First-principles data

1. Hf1 Mo1 Tc1 (301) surface in Imma: r2SCAN surface formation energy 2.96 J/m²
2. Cu2 Se2 Sn1 Te2 Zn1 (120) surface in C2: r²SCAN+rVV10 surface formation energy 0.53 J/m²